formula  system  functional  remark  result
TiN (100), bare  full inhibitor layer of hexafluoroacetylacetone (enol) (bound by Hhfac → C5HO2F6* + ½ H2), 1.78 nm² supercell, coverage of 2.8 molecules/nm²  optB88-vdW//r2SCAN+rVV10  r2SCAN+rVV10 missed its lab check on layers' densities and losses; its electronic state is in doubt; the full layer is bonded otherwise than a lone molecule  total reaction energy of the layer divided by its number of molecules -2.74 eV; reaction energy of putting back the most weakly held molecule -2.04 eV
gas-phase reaction TiF(OMe)3 → TiF(OMe)2 + OMe  -  a collision-limit estimate on r2SCAN-D4//PBE0-D3(BJ)  not checked against measurements  log10 of the upper-bound first-order rate constant (s⁻¹) in the high-pressure limit at 200 °C -24.2; log10 of the upper-bound first-order rate constant (s⁻¹) in the high-pressure limit at 300 °C -16.5; log10 of the upper-bound first-order rate constant (s⁻¹) in the high-pressure limit at 400 °C -11.0
t-phase Hf0.5Zr0.5O2 (P42/nmc) with 3.12% Ca (cation-site basis) and 1.56% compensating O vacancies (O-site basis)  coherent with the (001) plane of the polar phase at -1% biaxial strain, in its own most stable orientation, one SQS supercell (Zr16Hf15CaO63)  r2SCAN+rVV10  this method missed its lab check  direction-averaged clamped-strain static permittivity 48.2; clamped static out-of-plane κ for a fourfold axis lying in the film plane 65.1; lowest principal low-frequency permittivity at constant strain, electronic plus ionic 19.0; middle principal static relative permittivity at fixed strain 60.0; largest principal static εr at constant strain 65.5
non-crystalline Ga-Zn oxide of metal composition Ga:Zn = 5:1  O atom (bonded to 3 Ga; 3.35 Å from the defect) at an O vacancy (charge +2; the missing O was bonded to 1 Ga and 2 Zn; nearest metals Ga at 2.3 Å, Zn at 2.9 Å, Ga at 2.9 Å, Zn at 2.9 Å and Ga at 3.3 Å)  r²SCAN  such values missed their lab check; a learned potential made the glass  ¹⁷O NMR quadrupolar coupling parameter C_Q 5.72 MHz; EFG tensor asymmetry 0.78
Ruddlesden-Popper phase Sr5Ti4O13  (001) film clamped to the lattice of SrMoO3, space group Cmc21, the ideal Ruddlesden-Popper cell's axes a ≤ b, single domain at 0 K and fixed strain  PBEsol  the same calculation in r2SCAN+rVV10 missed its lab check; the cell is polar, so this may be a frozen ferroelectric's response  directionally averaged static relative permittivity εr 74.5; total (electronic + ionic) out-of-plane dielectric constant 38.3; εa(0) 92.6; b-axis static k value 92.6; εc(0) 38.3
[Al(NH2OH)(H2O)5]³⁺(aq) ⇌ [Al(NH2OH)(OH)(H2O)4]²⁺(aq) + H⁺(aq)  ligand, in any protonation state: hydroxylamine  ωB97M-V/SMD//B3LYP-D4 with 12 explicit outer waters plus a DLPNO-CCSD(T) correction found without them  the same calculation in ωB97M-V/SMD missed its lab check; the method's mean absolute error on like measurements is 1.9 log units  acidity constant pK_a at 25 °C 6.1
amorphous InGaZnO4  O atom (bonded to 1 In and 3 Zn; 3.11 Å from the defect) at interstitial H (charge -1; as H on metal; nearest metals In at 1.9 Å, Ga at 2.0 Å, Zn at 2.6 Å, Ga at 3.1 Å and Zn at 3.4 Å)  r²SCAN  not checked against measurements; a learned potential made the glass; usually not the lowest form at this charge; without the cell's charged background, about 0.2 eV higher per unit of positive charge; with the core hole its sign may differ  initial-state O 1s binding energy relative to the average for oxygen in the defect-free film -0.09 eV; O 1s binding energy shift without final-state effects, relative to the same atom in the absence of the defect 0.01 eV
reaction 3 Ir(EtCp)(cod)(g) + 5 SiH2Cl2(g) → Ir3Si5(s) + 3 cyclo[C(CHCH3)CHCHCHCH](g) + 3 CHCCCH(g) + 6 C2H2(g) + 21/2 H2(g) + 10 HCl(g)  cod: 1,5-cyclooctadiene  r2SCAN+rVV10//rev-vdW-DF2  this method missed its lab check, putting depositions too far uphill  electronic energy change of the reaction, ΔE 37.01 eV; ΔG at 200 °C with each gas at 1 bar 15.93 eV; ΔG at 300 °C with each gas at 1 bar 12.24 eV; ΔG at 400 °C with each gas at 1 bar 8.51 eV